Relaxed structures from a DFT study of one triplet O2 molecule in amorphous MgAl2O4

They can include metastable forms, forms that only their symmetry keeps from distorting, and reference structures, such as a clean host or a free molecule. Many lattices were held, and may come from another functional. Learned potentials proposed many of the starting structures, and made any amorphous part.

A cell of the film with one added O2 (30 Al, 15 Mg and 62 O atoms, net moment 2 μB), relaxed in r2SCAN+rVV10:
107
Lattice="10.4518 0.0204 -0.0402 0.0217 10.2673 0.183 -0.0397 0.1806 10.4863" pbc="T T T"
O 2.347 0.331 0.192
O 7.1 3.339 0.305
O 1.301 7.856 0.398
Mg 5.019 9.573 0.444
Al 6.489 5.029 0.489
O 3.937 7.961 0.537
Mg 9.96 6.567 0.593
O 8.574 8.12 0.637
O 1.072 2.488 0.667
Al 0.897 9.558 0.717
Al 8.335 9.947 0.685
Al 8.754 2.96 1.014
O 6.517 6.735 0.99
O 9.638 4.565 1.065
Mg 5.502 2.571 1.257
O 3.536 2.946 1.308
O 8.412 1.184 1.509
O 0.32 1.872 1.459
Al 2.527 4.378 1.479
Al 3.048 1.249 1.587
Al 2.624 7.582 1.632
O 4.667 0.656 1.704
O 6.658 9.44 1.681
O 3.218 5.939 2.052
O 5.866 4.545 2.188
Al 6.954 7.794 2.308
O 0.188 9.351 2.326
O 0.154 6.418 2.495
Al 10.185 4.721 2.846
Al 4.835 5.838 2.799
Al 5.964 0.304 2.867
O 9.211 3.071 2.942
O 1.535 4.059 2.975
O 2.596 8.653 3.017
O 2.139 1.15 3.072
O 6.343 2.118 3.068
Al 10.014 7.903 3.14
O 5.457 7.394 3.319
Al 8.493 1.384 3.402
O 8.303 7.641 3.414
Al 1.262 9.83 3.848
Al 5.806 3.593 3.965
O 7.447 10.196 4.048
O 10.122 0.731 4.111
Mg 0.783 2.363 4.128
O 4.289 4.675 4.059
Mg 4.097 8.549 4.279
Al 2.597 4.469 4.42
O 4.945 10.272 4.495
O 0.401 8.343 4.647
Mg 3.471 1.305 4.738
O 10.146 4.762 4.681
O 6.959 4.598 4.818
Mg 7.714 8.508 5.04
O 8.113 1.923 5.207
O 2.412 2.969 5.336
Mg 6.388 0.994 5.363
O 5.094 2.514 5.402
O 2.143 10.196 5.43
Mg 8.648 3.772 5.462
O 2.133 5.783 5.468
Al 9.507 1.01 5.86
O 0.114 2.385 6.102
Al 0.519 5.429 6.11
Al 6.65 5.606 6.217
O 6.663 7.341 6.194
O 3.876 8.149 6.208
Al 10.421 8.342 6.279
O 9.021 9.426 6.295
O 9.877 6.726 6.602
Mg 3.571 6.315 6.663
Al 2.653 9.294 6.812
O 5.074 5.041 6.886
Al 1.587 2.862 7.008
Al 4.926 3.283 6.984
O 8.075 4.955 7.181
Mg 5.503 8.536 7.273
O 6.51 10.252 7.288
O 0.995 4.462 7.548
O 1.226 8.538 7.508
O 9.137 0.951 7.645
O 6.29 2.677 7.939
O 3.411 2.965 7.929
O 3.499 10.271 7.928
Al 8.16 9.762 7.974
Al 8.825 6.398 8.082
O 1.333 1.761 8.477
O 8.268 8.079 8.451
Al 6.115 1.051 8.557
O 3.219 6.611 8.572
Mg 7.625 3.838 8.827
Al 3.043 1.195 8.941
Al 10.104 1.512 8.952
Mg 1.423 7.269 9.032
Mg 3.326 4.636 9.114
O 10.198 6.307 9.194
O 5.724 8.086 9.19
O 7.603 5.831 9.547
O 4.74 1.145 9.626
O 9.344 2.975 9.608
Mg 0.241 4.445 9.56
O 7.394 10.435 9.633
Al 4.454 7.019 9.8
Al 7.312 7.596 9.932
O 4.89 5.31 10.108
O 9.979 10.459 10.289
O 1.903 4.924 10.392

A cell of the film with one added O2 (30 Al, 15 Mg and 62 O atoms, net moment 2 μB), relaxed in r2SCAN+rVV10:
107
Lattice="10.4518 0.0204 -0.0402 0.0217 10.2673 0.183 -0.0397 0.1806 10.4863" pbc="T T T"
O 2.257 0.423 0.172
O 7.245 3.269 0.27
O 1.333 7.874 0.4
Mg 5.015 9.589 0.403
O 3.975 7.953 0.486
Mg 9.872 6.586 0.566
O 8.483 8.108 0.745
Al 8.317 9.944 0.7
Al 0.907 9.552 0.766
Al 7.225 5.002 0.914
Al 8.854 2.824 1.104
O 6.444 6.665 1.084
Mg 5.536 2.664 1.182
O 3.564 2.935 1.349
Al 2.547 4.345 1.453
O 8.985 4.769 1.471
O 8.51 1.092 1.588
Al 3.027 1.261 1.556
Al 2.675 7.574 1.603
O 6.641 9.465 1.648
O 4.608 0.596 1.689
O 3.315 5.91 1.851
O 6.042 4.506 2.218
Al 7.006 7.839 2.304
O 0.246 6.409 2.401
O 0.225 9.3 2.371
Al 4.965 5.873 2.587
Al 5.931 0.318 2.834
O 1.519 4.093 2.926
Al 10.199 4.776 2.869
O 2.08 1.109 3.004
O 6.282 2.115 3.021
O 9.464 2.92 2.984
O 2.64 8.583 3.045
Al 10.073 7.84 3.16
O 5.497 7.398 3.291
Al 8.64 1.163 3.406
O 8.352 7.609 3.43
Al 5.752 3.604 3.908
O 4.283 4.71 3.876
Al 1.307 9.758 3.871
Mg 0.812 2.284 4.02
O 7.432 10.151 4.004
O 10.179 0.58 4.172
Mg 4.18 8.478 4.315
Al 2.629 4.494 4.357
O 4.952 10.254 4.493
Mg 3.486 1.293 4.644
O 10.036 4.874 4.636
O 0.433 8.252 4.694
O 6.888 4.619 4.831
Mg 8.565 3.68 4.893
Mg 7.703 8.52 5.028
O 8.174 1.823 5.157
O 2.468 2.979 5.242
Mg 6.396 0.988 5.33
O 5.093 2.51 5.318
O 2.073 5.779 5.391
O 2.156 10.24 5.435
Al 9.57 0.971 5.912
O 0.235 2.306 5.99
O 6.409 7.533 6.017
Al 0.477 5.414 6.07
Al 6.452 5.791 6.101
O 3.774 8.15 6.225
Al 10.377 8.299 6.309
O 8.996 9.415 6.336
O 4.894 5.074 6.723
Mg 3.413 6.347 6.69
O 9.846 6.676 6.674
Al 2.602 9.318 6.821
Al 1.664 2.821 6.928
Al 4.853 3.315 6.853
O 8.94 3.635 6.974
Mg 5.387 8.678 7.29
O 6.526 10.355 7.329
O 1.055 4.426 7.447
O 7.548 5.492 7.407
O 1.182 8.553 7.523
O 9.267 0.943 7.725
O 3.391 2.926 7.835
O 6.172 2.811 7.908
Al 8.169 9.822 8.032
O 3.519 10.189 7.982
O 8.882 3.464 8.204
Al 8.803 6.464 8.19
O 1.361 1.742 8.416
Al 6.146 1.198 8.575
O 3.181 6.568 8.631
O 8.298 8.148 8.561
Al 3.051 1.2 8.911
Mg 6.71 4.445 8.899
Al 10.227 1.46 9.12
Mg 3.345 4.582 9.084
Mg 1.429 7.316 9.057
O 10.262 6.231 9.221
O 5.734 8.05 9.172
Mg 0.348 4.338 9.34
O 7.376 0.268 9.478
O 4.736 1.208 9.62
O 7.817 5.935 9.812
Al 4.512 6.919 9.802
O 5.065 5.197 9.863
Al 7.259 7.622 9.994
O 9.996 2.811 10.265
O 9.955 10.319 10.312
O 1.89 4.688 10.364

A cell of the film with one added O2 (30 Al, 15 Mg and 62 O atoms, net moment 2 μB), relaxed in r2SCAN+rVV10:
107
Lattice="10.4518 0.0204 -0.0402 0.0217 10.2673 0.183 -0.0397 0.1806 10.4863" pbc="T T T"
O 9.821 0.424 0.067
O 1.715 4.598 0.089
O 2.209 0.362 0.205
O 7.032 3.469 0.314
O 1.269 7.741 0.42
Mg 5.127 9.544 0.377
Al 8.056 0.04 0.565
Al 6.497 5.142 0.551
Mg 0.145 5.883 0.632
O 3.965 7.988 0.557
Al 0.769 9.533 0.622
Al 8.646 2.92 0.778
O 6.884 6.877 0.939
Mg 5.599 2.304 1.014
O 3.548 2.854 1.136
O 9.62 4.23 1.393
O 4.64 0.531 1.65
Al 3.02 1.176 1.564
Al 2.559 4.257 1.56
Al 2.639 7.577 1.598
O 8.427 1.43 1.767
O 6.765 9.45 1.802
O 3.168 5.897 2.007
O 5.959 4.77 2.248
O 0.139 9.229 2.268
Al 6.838 7.781 2.414
O 0.162 6.252 2.519
Al 4.737 5.854 2.831
Al 5.957 0.339 2.916
O 2.059 1.138 2.999
O 6.161 2.146 2.957
Al 10.283 4.605 3.03
O 2.574 8.604 2.977
O 1.61 3.987 3.069
Al 10.025 7.778 3.054
O 5.308 7.441 3.265
O 8.313 7.637 3.316
O 9.521 2.957 3.411
Al 8.653 1.274 3.562
Al 1.257 9.72 3.754
Al 5.808 3.6 3.873
O 4.281 4.607 4.008
O 7.467 10.236 4.129
O 10.192 0.563 4.224
Mg 0.885 2.186 4.258
Mg 3.995 8.652 4.369
Al 2.644 4.417 4.502
O 5.001 10.294 4.543
O 0.361 8.217 4.572
Mg 3.541 1.305 4.732
O 6.995 4.511 4.767
O 10.165 4.739 4.811
Mg 7.911 8.524 4.997
O 2.363 9.964 5.166
O 8.2 1.873 5.314
O 5.128 2.517 5.428
O 2.476 2.906 5.367
O 2.219 5.814 5.45
Mg 6.425 0.974 5.514
Mg 8.624 3.755 5.534
O 6.679 7.293 5.822
Al 9.533 0.911 6.041
Al 0.64 5.417 6.149
Al 6.636 5.592 6.087
O 0.276 2.126 6.252
Al 0.083 8.221 6.261
O 4.087 8.336 6.447
O 9.165 9.369 6.371
O 9.967 6.659 6.675
O 5.052 5.132 6.815
Mg 3.507 6.483 6.787
Al 2.72 9.435 6.759
Al 4.862 3.363 6.972
Al 1.754 2.667 7.079
O 8.021 4.89 7.121
O 1.532 8.258 7.206
Mg 5.884 8.369 7.233
O 2.603 0.724 7.352
O 1.118 4.363 7.432
O 6.66 10.196 7.521
O 9.012 0.913 7.824
O 6.173 2.706 7.944
O 3.423 3.082 8.029
Al 8.81 6.222 8.065
O 7.953 7.769 8.052
Al 8.403 9.502 8.148
Al 6.05 1.094 8.599
O 3.042 6.524 8.698
Mg 7.479 3.863 8.81
O 10.162 8.858 8.765
O 1.216 2.213 8.884
Mg 1.238 7.346 8.94
Al 2.812 1.261 9.028
Al 10.056 1.513 9.066
O 5.607 8.028 9.135
O 0.591 9.836 9.127
O 4.46 0.705 9.246
Mg 0.403 4.139 9.222
O 10.174 6.052 9.192
Mg 3.265 4.616 9.301
O 7.538 5.785 9.493
O 9.232 3.051 9.555
Al 7.23 7.574 9.728
Al 4.334 7.041 9.784
O 8.04 9.16 10.01
O 6.773 1.136 10.184
O 4.852 5.409 10.223

A cell of the film with one added O2 (30 Al, 15 Mg and 62 O atoms, net moment 2 μB), relaxed in r2SCAN+rVV10:
107
Lattice="10.4518 0.0204 -0.0402 0.0217 10.2673 0.183 -0.0397 0.1806 10.4863" pbc="T T T"
O 1.685 4.622 0.077
O 2.263 0.355 0.156
O 7.007 3.411 0.251
Al 6.508 5.155 0.438
O 1.436 7.821 0.376
Mg 5.15 9.562 0.397
Al 8.148 0.071 0.56
Mg 10.398 5.974 0.563
O 4.084 7.956 0.56
Al 0.866 9.5 0.713
Al 8.637 2.99 0.837
O 6.846 6.9 0.881
O 3.468 2.908 1.178
Mg 5.465 2.748 1.309
O 9.454 4.413 1.384
Al 3.041 1.198 1.548
O 4.715 0.669 1.596
Al 2.476 4.316 1.568
Al 2.727 7.574 1.589
O 8.524 1.418 1.703
O 6.803 9.488 1.738
O 3.2 5.897 2.019
O 5.898 4.698 2.093
O 0.158 9.233 2.301
Al 6.866 7.798 2.364
O 0.27 6.266 2.477
Al 4.789 5.819 2.802
Al 6.002 0.394 2.87
O 2.618 8.649 2.934
O 2.072 1.124 2.982
Al 10.223 4.609 3.023
O 6.218 2.192 3.053
O 1.591 4 3.08
Al 10.087 7.741 3.072
O 5.353 7.417 3.233
O 8.35 7.65 3.26
Al 8.713 1.365 3.547
O 9.543 2.978 3.503
Al 1.27 9.739 3.763
O 4.317 4.599 4.01
Al 5.791 3.543 4.077
O 7.511 10.276 4.057
O 10.222 0.554 4.236
Mg 0.859 2.241 4.199
Mg 3.995 8.654 4.361
Al 2.652 4.445 4.483
O 5.014 10.302 4.482
O 0.417 8.21 4.598
O 7.037 4.534 4.73
Mg 3.528 1.285 4.774
O 10.183 4.966 4.784
Mg 7.922 8.554 4.932
O 2.374 9.938 5.173
O 2.504 2.926 5.345
Mg 8.761 3.722 5.333
Mg 6.455 0.968 5.445
O 8.19 1.844 5.377
O 5.127 2.502 5.481
O 2.292 5.843 5.467
O 6.705 7.301 5.787
Al 9.569 0.92 6.011
Al 0.687 5.46 6.146
Al 6.728 5.594 6.077
O 0.283 2.17 6.22
Al 0.098 8.299 6.281
O 9.131 9.363 6.352
O 4.008 8.319 6.452
O 5.137 5.111 6.804
Mg 3.625 6.419 6.777
O 10.109 6.738 6.766
Al 2.697 9.479 6.794
Al 1.772 2.665 7.035
Al 4.896 3.365 7.025
O 8.114 4.9 7.072
Mg 5.851 8.38 7.154
O 2.747 0.822 7.279
O 1.195 4.363 7.41
O 6.654 10.214 7.39
O 1.318 8.669 7.475
O 9.193 0.807 7.822
O 6.231 2.698 7.921
Al 8.856 6.229 8.036
O 7.969 7.784 8.03
O 3.469 3.081 8.097
Al 8.322 9.533 8.06
Al 6.107 1.074 8.523
O 3.016 6.544 8.645
O 1.239 2.152 8.839
Mg 7.545 3.85 8.762
Mg 1.224 7.341 8.947
Al 2.926 1.325 8.979
O 5.604 7.892 8.986
Al 10.063 1.559 9.091
O 10.215 5.969 9.131
O 4.56 0.677 9.231
Mg 0.437 4.137 9.192
Mg 3.211 4.643 9.299
O 7.542 5.77 9.445
O 9.841 8.567 9.391
O 9.284 3.052 9.614
Al 4.334 7.023 9.734
Al 7.238 7.598 9.686
O 7.539 9.505 9.787
O 7.063 1.276 10.001
O 4.838 5.379 10.149
O 9.879 0.39 10.383
O 9.179 7.881 10.359

A cell of the film with one added O2 (30 Al, 15 Mg and 62 O atoms, net moment 2 μB), relaxed in r2SCAN+rVV10:
107
Lattice="10.5598 -0.0863 -0.0807 -0.0863 10.4013 -0.0627 -0.0807 -0.0627 10.5396" pbc="T T T"
O 9 1.085 -0.047
Al 0.294 9.26 0.003
O 5.907 5.761 0.054
O 10.464 3.295 0.44
O 1.911 8.722 0.534
Mg 2.767 0.141 0.719
Al 8.954 4.118 0.897
O 0.675 6.089 0.914
O 7.482 3.171 0.992
O 2.681 2.31 1.148
Al 1.934 7.22 1.356
O 5.649 8.713 1.377
O 10.104 9.572 1.484
Al 9.506 0.774 1.601
O 9.03 7.258 1.567
Al 1.082 2.916 1.697
Mg 5.391 6.77 1.657
O 7.818 7.132 1.672
O 3.431 6.393 1.789
O 5.54 1.424 2.299
Al 7.022 2.301 2.425
Al 5.31 10.085 2.404
O 9.341 4.702 2.504
O 3.488 10.241 2.485
O 0.244 1.696 2.583
O 1.644 4.3 2.641
O 8.13 0.906 2.713
Al 0.307 5.622 2.66
Mg 3.821 2.101 2.902
Al 3.253 5.032 2.872
O 4.61 3.979 2.986
O 1.059 7.348 3.004
Mg 10.349 8.884 3.304
O 6.019 6.372 3.497
O 7.166 3.404 3.811
O 6.144 9.69 3.884
Al 5.937 4.64 3.977
O 8.466 8.524 3.963
Al 2.976 9.634 4.076
Al 7.884 10.27 4.138
Mg 8.958 4.277 4.41
O 1.278 9.891 4.383
Mg 0.562 1.386 4.533
Al 7.159 7.433 4.461
O 3.283 7.989 4.544
O 2.533 2.45 4.562
O 2.945 5.45 4.562
O 0.421 5.501 4.555
Al 1.838 6.882 4.568
O 9.528 0.309 5.017
Al 1.586 4.068 5.097
O 4.116 0.25 5.169
O 8.116 6.063 5.199
O -0.021 3.15 5.359
Mg 4.564 6.779 5.488
O 5.673 4.937 5.713
Al 5.613 9.803 5.728
O 6.084 8.03 5.778
O 7.211 0.485 5.865
Al 3.297 1.625 6.002
O 1.095 7.421 6.047
Mg 9.711 6.876 6.148
Mg 0.957 9.431 6.346
O 8.134 3.723 6.425
Mg 6.686 2.332 6.584
Al 8.885 0.023 6.715
O 2.286 4.035 6.731
Al 7.278 5.314 6.71
O 9.615 8.775 6.806
O 1.931 0.855 6.856
Al 9.71 3.019 6.859
O 4.625 2.348 6.97
Mg 4.25 4.381 7.061
O 3.723 6.427 7.279
O 5.021 10.106 7.444
Al 2.102 7.102 7.483
O 9.611 1.419 7.557
O 8.357 6.489 7.744
O 2.247 8.824 7.829
O 10.396 3.828 8.225
O 6.236 5.059 8.22
O 7.959 9.87 8.162
Al 1.588 4.312 8.34
O 1.148 6.067 8.438
Al 8.608 8.239 8.357
Al 3.833 9.222 8.381
O 6.844 2.021 8.525
Al 1.951 0.834 8.598
Al 5.157 1.208 8.762
O 1.856 2.537 9.064
Mg 4.401 6.11 9.231
O 3.501 0.344 9.35
Al 7.653 0.7 9.373
Mg 10.303 2.067 9.394
O 3.092 4.645 9.43
Al 7.196 6.08 9.427
O 9.934 7.979 9.491
O 4.492 8.063 9.466
Mg 10.232 5.988 9.595
O 7.249 7.836 9.58
O 0.857 0.312 9.864
O 4.765 2.555 9.872
Mg 6.34 3.644 9.918
O 6.112 0.091 10.007
O 8.506 5.151 10.136
Al 3.172 3.051 10.154
Al 5.919 8.77 10.212

A cell of the film with one added O2 (30 Al, 15 Mg and 62 O atoms, net moment 2 μB), relaxed in r2SCAN+rVV10:
107
Lattice="10.5598 -0.0863 -0.0807 -0.0863 10.4013 -0.0627 -0.0807 -0.0627 10.5396" pbc="T T T"
O 8.981 1.206 -0.014
O 5.835 5.793 -0.004
O 10.378 3.404 0.402
O 1.803 8.562 0.394
Mg 3.419 9.574 0.394
Al 8.841 4.161 0.927
O 2.311 0.816 0.993
O 0.448 6.083 1.028
O 7.385 3.171 1.071
O 2.742 3.363 1.299
Al 1.79 7.141 1.344
O 6.081 8.615 1.394
O 10.098 9.61 1.418
Al 9.506 0.818 1.594
O 3.326 6.308 1.605
Mg 5.354 6.738 1.64
Al 0.972 3.186 1.72
O 2.384 0.904 2.25
O 5.517 1.283 2.447
O 3.809 9.5 2.399
Al 6.977 2.276 2.513
O 9.142 4.802 2.527
Al 5.543 9.912 2.459
O 0.186 1.851 2.553
Al 3.094 4.898 2.668
O 8.143 0.888 2.764
Al 0.083 5.758 2.796
Mg 3.923 2.288 2.916
O 4.618 4.096 3.005
O 1.319 4.377 2.972
O 1.095 7.4 3.019
Mg 10.457 8.915 3.203
O 6.035 6.428 3.414
O 7.063 3.388 3.897
O 6.363 9.466 3.929
Al 5.909 4.742 4.015
O 8.649 8.447 3.988
Al 3.086 9.488 4.024
Al 8.051 10.216 4.181
O 1.395 9.933 4.273
Mg 8.87 4.335 4.43
O 2.837 5.455 4.437
Al 7.11 7.521 4.37
Mg 0.643 1.455 4.502
O 2.634 2.459 4.545
O 0.112 5.801 4.634
Al 1.776 6.882 4.636
O 3.245 7.936 4.733
Al 1.683 4.081 5.014
O 4.228 0.182 5.063
O 9.666 0.321 5.061
O 7.952 6.06 5.118
O 0.064 3.242 5.333
Mg 4.526 6.81 5.669
Al 5.702 9.739 5.75
O 5.551 5.018 5.754
Mg 9.614 6.973 5.844
O 6.111 7.978 5.825
O 7.288 0.445 5.856
Al 3.382 1.536 5.936
O 1.069 7.467 6.146
Mg 0.906 9.521 6.249
O 8.156 3.76 6.384
Mg 6.77 2.299 6.594
O 2.387 4.215 6.662
Al 7.262 5.345 6.666
Al 8.928 0.071 6.771
O 1.964 0.914 6.793
Al 9.761 3.123 6.822
O 9.573 8.795 6.752
O 4.679 2.238 6.951
Mg 4.383 4.199 7.251
O 5.081 9.983 7.433
O 9.545 1.547 7.532
O 3.73 7.141 7.546
O 8.387 6.451 7.647
Al 1.923 7.306 7.654
O 2.074 9.05 7.931
O 6.252 4.954 8.172
Al 3.862 8.971 8.206
O 8.051 9.896 8.231
O -0.061 4.014 8.252
Al 1.692 4.337 8.273
Al 8.618 8.193 8.269
O 6.803 1.998 8.539
Al 1.989 0.668 8.563
O 1.368 6.089 8.716
Al 5.141 1.107 8.797
O 1.9 2.485 9.133
O 3.371 4.541 9.088
O 3.568 0.225 9.268
Al 7.679 0.736 9.398
Mg 10.355 2.084 9.37
Al 7.124 6.027 9.354
Mg 4.209 6.259 9.403
O 7.16 7.776 9.355
O 9.886 7.904 9.46
O 0.625 0.262 9.581
Mg 10.184 5.895 9.573
O 4.395 8.247 9.789
Mg 6.301 3.593 9.93
O 4.753 2.426 9.989
O 6.162 0.073 10.053
Al 3.218 3.13 10.145
O 8.406 5.12 10.107
Al 6.058 8.756 10.217
Al 0.166 9.209 10.44

A cell of the film with one added O2 (30 Al, 15 Mg and 62 O atoms, net moment 2 μB), relaxed in r2SCAN+rVV10:
107
Lattice="10.5598 -0.0863 -0.0807 -0.0863 10.4013 -0.0627 -0.0807 -0.0627 10.5396" pbc="T T T"
O 6.085 6.276 0.046
Al 0.304 9.211 -0.007
O 10.479 3.312 0.443
O 1.902 8.734 0.604
Mg 2.763 0.121 0.757
O 7.505 3.201 0.937
Al 8.977 4.155 0.913
O 5.131 4.579 1
O 0.759 6.121 1.041
O 3.755 4.316 1.073
O 2.578 2.125 1.188
O 5.71 8.741 1.376
O 9.983 9.451 1.424
Al 9.416 0.674 1.534
Al 1.946 7.308 1.549
Al 1.028 2.833 1.739
Mg 5.36 6.834 1.753
O 3.427 6.576 2.092
O 5.464 1.459 2.16
Al 6.972 2.305 2.35
Al 5.288 10.116 2.348
O 0.127 1.602 2.539
O 9.296 4.79 2.503
O 3.477 10.184 2.511
O 8.017 0.853 2.607
Al 0.287 5.642 2.732
O 1.569 4.207 2.765
Al 3.279 4.947 2.832
Mg 3.767 2.018 2.982
O 0.978 7.393 3.135
Mg 10.264 8.921 3.339
O 4.499 3.816 3.43
O 6.009 6.29 3.54
O 7.171 3.358 3.775
O 8.359 8.474 3.833
O 6.051 9.765 3.861
Al 7.796 10.234 4.05
Al 5.927 4.562 4.073
Al 2.952 9.612 4.111
Mg 8.929 4.257 4.378
O 1.251 9.849 4.445
Mg 0.518 1.327 4.482
O 2.405 2.307 4.531
Al 7.163 7.355 4.458
O 2.873 5.419 4.554
O 0.331 5.509 4.605
Al 1.817 6.851 4.657
O 3.225 7.997 4.688
O 9.467 0.24 4.862
Al 1.548 4.009 4.944
O 4.076 0.264 5.166
O 10.482 3.024 5.167
O 8.111 6.018 5.207
Mg 4.575 6.76 5.442
O 6.082 8.032 5.721
Al 5.586 9.803 5.683
O 7.205 0.47 5.824
O 5.737 4.892 5.817
Al 3.227 1.616 6.002
Mg 9.737 6.794 6.06
O 1.123 7.228 6.231
O 8.138 3.688 6.417
Mg 1.054 9.325 6.421
Mg 6.677 2.311 6.514
Al 8.913 0.002 6.598
O 2.255 3.87 6.607
O 9.664 8.744 6.675
Al 9.723 2.988 6.774
Al 7.324 5.279 6.756
O 1.949 0.804 6.946
O 4.614 2.298 6.942
Mg 4.182 4.315 6.98
O 3.813 6.358 7.224
O 5.002 10.083 7.397
O 9.662 1.392 7.462
Al 2.217 6.988 7.591
O 8.422 6.487 7.715
O 2.291 8.712 7.892
O 10.434 3.832 8.113
O 8.049 9.853 8.067
Al 1.637 4.118 8.221
Al 8.751 8.242 8.274
O 6.398 5.055 8.364
Al 3.855 9.212 8.391
O 6.838 1.977 8.468
Al 5.148 1.151 8.644
Al 1.958 0.854 8.673
O 1.556 5.839 8.73
O 3.513 4.41 9.013
Mg 4.675 6.115 9.061
O 1.86 2.573 9.18
Al 7.644 0.627 9.292
O 10.136 7.908 9.342
O 3.501 0.311 9.367
Mg 10.261 2.063 9.384
Al 7.418 6.169 9.435
O 4.578 8.037 9.392
O 7.466 7.937 9.573
O 4.725 2.499 9.766
Mg 6.369 3.535 9.831
Mg -0.111 6.039 9.782
O 6.112 0.019 9.914
O 0.821 0.292 9.865
O 8.674 5.238 10.18
Al 6.003 8.673 10.211
Al 3.199 3.057 10.321
O 8.881 1.016 10.43

A cell of the film with one added O2 (30 Al, 15 Mg and 62 O atoms, net moment 2 μB), relaxed in r2SCAN+rVV10:
107
Lattice="10.5598 -0.0863 -0.0807 -0.0863 10.4013 -0.0627 -0.0807 -0.0627 10.5396" pbc="T T T"
Al 0.313 9.281 -0.023
O 5.893 5.799 0.055
O 10.424 3.344 0.47
O 1.933 8.77 0.532
Mg 2.859 0.158 0.712
O 4.979 0.792 0.895
Al 8.91 4.166 0.938
O 0.608 6.188 0.901
O 5.189 2.052 1.137
O 2.656 2.323 1.128
O 7.455 3.181 1.091
Al 1.927 7.254 1.336
O 5.74 8.779 1.382
O 10.061 9.555 1.433
Al 9.486 0.769 1.551
Mg 5.393 6.839 1.639
Al 1.066 2.932 1.69
O 3.429 6.443 1.786
O 9.295 4.847 2.499
Al 5.332 10.092 2.512
O 3.501 10.233 2.547
O 0.215 1.702 2.561
Al 7.049 2.334 2.594
O 1.645 4.344 2.58
Al 0.304 5.665 2.629
O 8.105 0.868 2.665
Al 3.257 5.065 2.854
Mg 3.845 2.151 2.996
O 4.64 4.036 2.973
O 1.075 7.362 3.003
O 5.666 1.409 3.202
Mg 10.382 8.879 3.237
O 6.08 6.42 3.424
O 7.25 3.519 3.879
O 8.553 8.515 3.928
O 6.214 9.423 3.903
Al 5.976 4.72 3.956
Al 2.958 9.591 4.096
Al 7.913 10.242 4.105
Mg 8.998 4.415 4.43
Al 7.124 7.541 4.405
O 1.265 9.895 4.375
Mg 0.557 1.407 4.52
O 0.421 5.498 4.539
O 2.537 2.458 4.568
O 2.93 5.427 4.559
Al 1.824 6.862 4.571
O 3.278 7.951 4.56
O 9.514 0.372 5
Al 1.599 4.081 5.14
O 4.108 0.159 5.201
O 8.092 6.147 5.191
O 0.001 3.167 5.393
Mg 4.553 6.782 5.551
O 5.66 4.981 5.692
Al 5.63 9.751 5.736
O 7.195 0.473 5.796
O 6.093 7.983 5.854
Al 3.305 1.575 5.964
O 1.082 7.428 6.038
Mg 9.677 6.961 6.108
Mg 0.967 9.439 6.337
Mg 6.72 2.386 6.42
O 8.147 3.808 6.423
Al 8.883 0.052 6.673
Al 7.272 5.397 6.694
O 1.907 0.877 6.829
O 2.303 4.071 6.771
O 9.639 8.831 6.788
O 4.65 2.324 6.881
Al 9.69 3.065 6.873
Mg 4.284 4.379 7.059
O 3.703 6.425 7.322
O 5.034 10.103 7.415
Al 2.082 7.119 7.482
O 9.519 1.463 7.58
O 8.371 6.53 7.747
O 2.264 8.836 7.812
O 7.93 9.867 8.088
O 10.377 3.856 8.248
O 6.223 5.124 8.202
Al 8.621 8.267 8.348
O 6.849 2.085 8.415
Al 1.562 4.366 8.363
O 1.101 6.105 8.424
Al 3.842 9.251 8.378
Al 1.935 0.874 8.572
Al 5.155 1.277 8.553
O 1.828 2.574 9.049
Al 7.723 0.784 9.225
O 3.507 0.413 9.258
Mg 4.351 6.142 9.274
Mg 10.308 2.125 9.408
Al 7.172 6.125 9.427
O 9.958 8.014 9.452
O 4.507 8.117 9.494
O 4.704 2.721 9.569
O 2.971 4.733 9.565
Mg 10.176 6.016 9.575
O 7.288 7.869 9.607
O 6.173 0.113 9.822
O 0.844 0.34 9.831
Mg 6.38 3.684 9.891
Al 3.126 3.095 10.142
O 8.445 5.138 10.131
Al 5.964 8.815 10.206
O 8.901 1.072 10.448
